DFT results

compound & symmetry & system & method & result \\
\hline
Na$_{4}$Cl & R-3m & spin-orbit: if heavy & r²SCAN & r2SCAN resistivity of a square wire of width 8 nm at 300 K, including any spin-orbit correction 20.4 uOhm cm \\
ScSiSe & P4/nmm & spin-orbit: if heavy & r²SCAN & r2SCAN resistivity of a square wire of width 8 nm at 300 K, including any spin-orbit correction 33.9 uOhm cm \\
beta-ZrSi & Cmcm & spin-orbit: if heavy & r²SCAN & r2SCAN resistivity of a square wire of width 8 nm at 300 K, including any spin-orbit correction 32.4 uOhm cm \\
NbRu$_{3}$RhGa$_{3}$ & R-3m & spin-orbit: if heavy & r²SCAN & r2SCAN resistivity of a square wire of width 8 nm at 300 K, including any spin-orbit correction 31.9 uOhm cm \\
ScZr$_{2}$N$_{3}$ & I4/mmm & spin-orbit: if heavy & r²SCAN & r2SCAN resistivity of a square wire of width 8 nm at 300 K, including any spin-orbit correction 22.8 uOhm cm \\
Sc$_{5}$GaS$_{4}$ & I4/m & - & r²SCAN & r2SCAN resistivity of a square wire of width 8 nm at 300 K, including any spin-orbit correction 37.3 uOhm cm; Drude relaxation time at 300 K (r2SCAN, with any spin-orbit correction) 12.6 fs; electron-phonon resistivity at 77 K in the Ziman approximation 2.71 uOhm cm; plasma frequency ω$_{p}$ (r²SCAN, with any spin-orbit correction) 3.84 eV; d ln ρ$_{e}$-ph/dT at T = 300 K (r2SCAN, SOC-corrected where applicable) 0.388 % per K; r2SCAN electrical resistivity anisotropy ratio (max/min, including any SOC correction) 1.18 \\
Sc$_{3}$ZnH$_{4}$ & P4/mmm & spin-orbit: if heavy & r²SCAN & r2SCAN resistivity of a square wire of width 8 nm at 300 K, including any spin-orbit correction 29.5 uOhm cm \\
CoBe$_{8}$Ga & R3m & spin-orbit: if heavy & r²SCAN & r2SCAN resistivity of a square wire of width 8 nm at 300 K, including any spin-orbit correction 39.6 uOhm cm \\